r²SCAN predicts that TiWAgCu2 [No. 107] has an average DOS within approximately ±0.2 eV of the Fermi level of 0.834 states/eV per atom.
RPBE gives B2 MnAu [Pm-3m] a volume of 17.1 Å³/atom.
GGA-PBEsol predicts that FeCo [No. 166] (on the lattice of IrCo) has a net spin moment of 2.18 μ_B/atom. Experimentally, unstrained FeCo (CuZn type, Pm-3m) has a saturation moment per atom of 2.35 μB (0 K, ordered state).
GGA-PBE gives a 2D form of GeSnI4 a valence band maximum below the vacuum level of 5.82 eV.
r²SCAN predicts that a sheet of TaS2 has an average DOS within approximately ±0.2 eV of the Fermi level of 0.508 states/eV per atom.
WC gives Ni3ZnC [Pm-3m] an average DOS within approximately ±0.2 eV of the Fermi level of 0.831 states/eV per atom.
PET-OMat-S (machine-learned potential) gives TaOS [No. 31] a volume of 15.8 Å³/atom.
LAK gives TaNbS5 [No. 107] an average DOS within approximately ±0.2 eV of the Fermi level of 0.420 states/eV per atom.